Formula, Space group, System, Method, Remark, top zone-centre optical mode [cm-1]
Cd3SnTe4, I-42m, on the lattice of Zn3SnTe4, DFT (PBEsol), without LO-TO splitting, 193
Li2GaBS4, I-4, -, r2SCAN meta-GGA, without LO-TO splitting, 625
Ga₂Au₂Se₃Te, #5, -, PET-MAD-S 1.6+D3(BJ) (machine-learned potential), without LO-TO splitting, 243
CuPtY₂, #225, -, PET-OMAD-S (machine-learned potential), without LO-TO splitting, 182